First-principles data

Q: What does r2SCAN+D3(BJ) give for Hf2TiS6 (space group P-3m1, trigonal)?
A: The V/N is 21 A^3/atom.